Calculated properties

formula  space group  method  remark  effective mass of electrons [m_e]
AgLiSn₂Br₆  No. 146  PBEsol  -  0.89
Mg3MoP4  Pmn21  optB86b-vdW  -  1.00
SrWS4  I41/a  PBEsol  -  0.88
GaAl₂AsP₂  No. 8  HSE06  doubtful  0.32
MgZnCdSSe₂  No. 9  r2SCAN+SOC  -  0.18
Ba₃Se₂Te  No. 164  TM  -  0.40
PbZnSe2  R3m  MS-PBEl  -  0.25
Sc₂AsPS₈  No. 1  LDA  -  0.71
Sr₄Te₂BrCl₃  No. 8  HSE06+D3(BJ)  doubtful  0.48
Pb3SrNb2O9  P-3m1  r2SCAN  -  0.53
BeSnPAs  No. 24  LMBJ  -  0.35
HgSnZn2Te4  I-4  HSE06  -  0.23